Computed values

## amorphous-phase InGaZnO4, O atom (bonded to 2 In and 1 Ga; 3.97 Å from the defect) at an O vacancy (charge 0; the missing O was bonded to 3 In and 1 Ga; nearest metals In at 1.9 Å, In at 2.0 Å, In at 2.5 Å, Ga at 2.5 Å and Ga at 2.9 Å)
r²SCAN results
remark: not checked against measurements; a learned potential made the glass; with the core hole its sign may differ
initial-state contribution to the O 1s binding energy shift from the average over O atoms in the defect-free film: -0.50 eV
change in the atom's initial-state O 1s binding energy on introducing the defect: -0.01 eV

## three-step thermal Ir ALD (Ir(acac)3 → NH3 → H2) on Ir(111), doses: 10 Pa for 2 s then 100 Pa for 10 s then 100 Pa for 10 s, with 5 s purges, acac: acetylacetonate
a mean-field microkinetic model on r²SCAN+rVV10//rev-vdW-DF2 (worse than guessing on published processes) results
remark: this model missed its lab check; the model has no sink for the precursor's carbon, so any that stays limits growth; self-limited growth
net Ir GPC at 300 °C: 0.68 atoms/nm²
net Ir GPC at 400 °C: 0.73 atoms/nm²

## wurtzite AlN in P63mc, Mg on Al's site next to Si on Al's site, in its lowest form at each charge
HSE06 results
remark: not checked against measurements
relaxation volume in charge state +1 with the Fermi level at the valence band maximum: 1.8 Å3
relaxation volume for q = +1, EF at the CBM: 8.7 Å3
dE_f/dε_∥ ((001) biaxial strain, tension positive, charge state +1, EF = E_VBM): 0 meV/%
strain derivative of the defect formation energy for uniaxial stress along [100] (tensile strain positive), charge state +1, EF at the VBM, minimum over defect orientations: -9 meV/%
maximum strain derivative of the defect formation energy over orientations, uniaxial tension along [100], charge state +1, Fermi level at the VBM: 5 meV/%

## Si(100) (2×1) reconstructed surface with every dimer atom capped by one H, reaction Si-H* + Si3H8 → Si-SiH(SiH3)2* + H2, 1.18 nm² cell
rev-vdW-DF2//r²SCAN+rVV10 results
remark: not checked against measurements
reaction energy with the products still adsorbed, referenced to the separated reactants: -0.61 eV
E(separated products) − E(separated reactants): -0.53 eV
E_des of the gaseous product: 0.07 eV

## gas-phase dissociative electron attachment e⁻ + Mo(NtBu)2(OH) → Mo(NtBu)(OH)⁻ + NtBu
ωB97M-V//ωB97X-D3(BJ) results
remark: not checked against measurements
thermochemical threshold Eth(0 K): 3.38 eV

## bare Cu(111), ordered monolayer of the amine C18H39N (R-NH2 → RNH2*, R = octadecyl), 4.55 molecules per nm², 1 per cell
optB88-vdW on rev-vdW-DF2 geometries results
remark: not checked against measurements; noisy by about 0.05 eV
work function of the unfunctionalized surface: 5.08 eV

## a free-standing (011) film of 8 cation layers cut from polar orthorhombic (Pca21) Hf0.5Zr0.5O2, polar axis c, Hf and Zr in alternate planes, with 4 H2O taken up on each face and 1 × (H⁺ taken off on the positive face and H⁺ added on the negative face) per 37 Å² cell
r²SCAN+rVV10 results
remark: not checked against measurements; some molecules are loosely bound and turn easily; sensitive to the arrangement of H; the k-mesh can miss a band edge
ionization potential E_vac − E_VBM at the positively polarized surface: 7.01 eV
ionisation energy I of the surface with negative bound charge: 5.75 eV
electron affinity E_vac − EC on the side with positive bound polarization charge: 2.49 eV
Eea (negatively polarised face): 1.23 eV
computed band gap (counting any surface states): 4.52 eV

## CCHCHO adsorbed on the Ru(0001) surface
optB88-vdW//rev-vdW-DF2 results
remark: the same calculation in rev-vdW-DF2 missed its lab check
formation energy (gas-phase references: CH4, H2O, H2): 2.65 eV

## Mo (110), bare, reaction MoO2Cl2 → MoO2Cl* + Cl* at a full inhibitor layer of butanal (bound by butanal → C4H7O* + ½ H2; 5.9 per nm²), 1.54 nm² cell, gas at 10 Pa
transition-state theory on optB88-vdW//r²SCAN+rVV10 results
remark: not checked against measurements; from a constrained structure, not a true saddle; the adsorbed precursor is ionized, so this holds only at about one per cell; the inhibitors move aside, over an unknown barrier; with estimated vibrations
log10 of the first-order rate constant for reaction of the adsorbed species, in s⁻¹, at 400 °C: -2.7

## indium in I4/mmm, body-centred tetragonal structure, in tension along [001], other stresses relaxed
r²SCAN results
remark: in r2SCAN the structure is unstable, or nearly so, even before it's strained
separation of the neighboring indium atoms pulled apart most under tensile loading to 0% strain: 3.401 Å
separation of the neighboring indium atoms pulled apart most under tensile loading to 1% strain: 3.413 Å
separation of the neighboring indium atoms pulled apart most under tensile loading to 2.5% strain: 3.432 Å
separation of the neighboring indium atoms pulled apart most under tensile loading to 5% strain: 3.467 Å
separation of the neighboring indium atoms pulled apart most under tensile loading to 7.5% strain: 3.504 Å
separation of the neighboring indium atoms pulled apart most under tensile loading to 10% strain: 3.543 Å

## gas-phase reaction [ZnH(OEt)]2 → 2 ZnH(OEt)
a collision-limit estimate on ωB97M(2)//PBE0-D3(BJ) results
remark: not checked against measurements
upper-bound log10 k(p→∞) at 200 °C, with k in s⁻¹: 0.4
upper-bound log10 k(p→∞) at 300 °C, with k in s⁻¹: 3.7
upper-bound log10 k(p→∞) at 400 °C, with k in s⁻¹: 5.9

## Y3Ni6Ga2 in Im-3m, r2SCAN structure
LAK + Boltzmann transport with a constant mean free path results
remark: the same calculation in r2SCAN missed its lab check
apparent Hall density at T = 295 K based on the magnitude of the average RH: 35.3 ×10²² cm⁻³
295 K Hall mobility per nm of MFP: 0.0669 cm² V⁻¹ s⁻¹

## SiO2 (amorphous, surface OH: 4.1 nm⁻²), band of the O-H stretch of hydrogen-bonded OH bonded to Si (the lower in wavenumber of 2 such; one mode per cell) at the reacting site after the step O-H* + SiH3(NiPr2) → O-SiH3* + HNiPr2, 1.5 nm² cell
rev-vdW-DF2 results
remark: such values missed their lab check in r2SCAN+rVV10; one small patch, and a learned potential made the glass; the product may have lower forms
wave number (harmonic): 3283 cm-1

## the aqueous reaction H2O + GeH(OH)(SiH3)2 → GeH(OH)2(SiH3) + SiH4, undissociated molecules at 1 mol/L in pure water, no explicit solvent
ωB97M-V/C-PCM//B3LYP-D4 results
remark: checked against only a few measurements
ΔG at 25 °C: -34.2 kJ/mol

## gas-phase reaction BMe2(StBu) → BMe2(SH) + Me2C=CH2
ωB97M(2)//PBE0-D3(BJ) results
remark: not checked against measurements
ΔH‡_298K for a single step: 252.8 kJ/mol

## titanium mononitride in Fm-3m, platinum-on-nitrogen substitution
optB86b-vdW on r²SCAN geometries results
remark: not checked against measurements
solution energy of Pt relative to bulk Pt and N2: 6.94 eV